Computed values

An O atom (bonded to 1 In, 2 Ga and 1 Zn; 3.76 Å from the defect) at an O vacancy holding one H (charge +1; as H on metal; the missing O was bonded to 1 Ga and 3 Zn; nearest metals Ga at 1.9 Å, Zn at 2.1 Å, Zn at 2.7 Å, Zn at 3.3 Å and Zn at 3.4 Å) in a-InGaZnO₄ (low density, 5.53 g/cc) was studied in LAK on r2SCAN geometries (remark: such values missed their lab check; a learned potential made the glass), where its ¹⁷O quadrupolar coupling constant C_Q equals -2.78 MHz.
Within PBEsol on r2SCAN geometries, solute Mo atoms in tungsten carbide [P6̄m2] (chemical potentials bounded by the elemental phases or spontaneous vacancy formation, competing compounds not considered) (remark: the same calculation in r2SCAN missed its lab check) is found to have an equilibrium activation energy Q for diffusion via W vacancies in the W-rich limit, measured from its lowest-energy site of 10.75 eV and an activation energy for W-vacancy-mediated diffusion at equilibrium under C-rich conditions, referenced to the most stable site of 10.26 eV.
A silicon-for-hafnium substitution next to a copper interstitial defect in m-hafnia (C1-symmetric defect with net charge -1) was studied in HSE06 at r2SCAN's lattice, where its average distance between the defect Si atom and 3 neighboring O atoms equals 1.699 Å.
The reaction MoO2Br2 → MoO2Br2(HO)* (in which the surface's Si-O bond parts, with what it took from the surface in brackets) on β-Si₃N₄(0001) surface terminated with 6.0 OH nm⁻² and 6.0 NH nm⁻² (surface cell area 1.50 nm², p = 10 Pa) was studied in transition-state theory on r2SCAN+rVV10 (remark: this method missed its lab check on sticking probabilities; the slab has a lower form; with estimated vibrations), where its log10 of the frequency factor for reaction of the adsorbed molecule in s⁻¹ at 250 °C equals 13.6 and its log10 of the rate constant from the adsorbed state in s⁻¹ at 250 °C equals -1.2.
Th segregant at the N-terminated Ir(111)/WC-type TaN(0001) coincidence interface (Γ = 1/1.02 atoms/nm², 16:13 interface supercell, twisted by 13.9°, TaN lattice strained 2.7% and 2.7%) was studied in r²SCAN (remark: not checked against measurements; an idealized interface, with no sites tried inside the TaN; the fracture surfaces are metastable), where its free-surface segregation energy of a substitutional solute in bulk iridium, segregated to the TaN fracture surface (negative if bound) equals -5.62 eV.
a single Cu adatom at a B step (with a triangular microfacet), with Ta in every second site of its edge, of Cu(111) was studied in r2SCAN+rVV10 (remark: this method missed its lab check on barriers; the adatom is metastable, as it's lower once it enters or rearranges the surface; the added element's arrangement is assumed), where its migration barrier on the upper terrace, by hopping equals 0.042 eV, its activation energy for adatom hopping along the foot of the step equals 0.679 eV, its step-down diffusion barrier via the hopping mechanism, relative to the upper-edge site equals 0.251 eV, its Ehrlich–Schwoebel barrier for hopping (step-descent saddle energy minus terrace saddle energy) equals -0.034 eV, its interlayer diffusion barrier by the exchange (push-out) mechanism, from the upper step edge equals 0.114 eV and its EES (exchange), descent saddle relative to terrace saddle equals -0.171 eV.
MoCl5 adsorbed on a full inhibitor layer of butylamine (bound by BuNH2 → C4H10N* + ½ H2; 5.9 per nm²) on bare Mo(110) slab (A = 1.54 nm² per cell) was studied in r2SCAN+rVV10 (remark: not checked against measurements; it binds more strongly between the inhibitors; the adsorbed precursor is ionized, so this holds only at about one per cell), where its energy of molecular adsorption, with negative values meaning bound equals -1.67 eV.
A C atom (in C12H15HfS; bonded to H, 2 C and Hf; one of 8 alike) of the adsorbed product of the step O-Hf(MeCp)2(OMe)* + H2S → O-Hf(MeCp)2(SH)* + MeOH (earlier: Hf(MeCp)2Me(OMe) binds at O-H and loses Me as CH4) on (101) surface of α-cristobalite SiO₂ with a single-silanol density of 4.9 nm⁻² (0.61 nm⁻² coverage) was studied in HSE06 ΔSCF on r2SCAN+rVV10 geometries (remark: not checked against measurements; the product may have lower forms), where its core-level C 1s binding-energy shift (relative to C bonded to H, 2 C and Hf in gaseous Hf(MeCp)2Me(OMe), 1.42, 1.42 and 2.50 Å from its heavy neighbours) equals 0.44 eV.
Within ωB97M-V//ωB97X-D3(BJ), gas-phase silyl group transfer between Al(CH₃)₂Cl and SiH₄ producing Al(SiH₃)(CH₃)Cl and CH₄ is found to have an Eckart-barrier tunneling enhancement factor at the highest saddle point at 100 °C of 5.3, an Eckart-barrier tunneling enhancement factor at the highest saddle point at 200 °C of 2.5, an Eckart-barrier tunneling enhancement factor at the highest saddle point at 300 °C of 1.8 and an Eckart-barrier tunneling enhancement factor at the highest saddle point at 400 °C of 1.5.
Vacancy-mediated migration of silver in nickel monosilicide [Pnma] (substitutional on the Ni site, paired with a Ni vacancy, b < a < c setting) was studied in r²SCAN (remark: this method missed its lab check; an upper bound), where its activation energy for diffusion with a frozen-in vacancy concentration equals 2.41 eV.
Within DFT-LDA, a 5-layer stack of WS2 in AbA CaC AcA CaC AbA stacking (sites lettered from the bottom, anions in capitals) (remark: not checked against measurements; the LDA lacks long-range dispersion) is found to have an areal binding energy per interlayer interface of 12.37 meV Å⁻².
Within r2SCAN ΔSCF on r2SCAN+rVV10 geometries, an Al atom (bonded to 4 N; one of 2 alike) of gaseous tris(dimethylamido)aluminium dimer ([Al(NMe2)3]2) (isolated molecule) (remark: its lab check passed, but lacked some of these elements; its calibration, in a metal, may not carry over) is found to have an Al 2p3/2 binding energy (referenced to the vacuum level, calibrated to one measured line) of 78.37 eV.